First-principles data

With HISS, we obtain for a near-interface Ge dangling-bond defect backed by one Ge and two Si at SiO2 on relaxed Si0.75Ge0.25(001) (0.9 Å into the Si0.75Ge0.25 from interface 1, total charge +1, reaction: Ge-H + H on an anion → bare Ge + H2) (remark: one path at one site in one model; the reactants have a lower arrangement; the same calculation in HSE06 missed its lab check) an EIS relative to isolated DB⁰ + H2(g) + h⁺ at the Si0.75Ge0.25 VBM of 0.09 eV.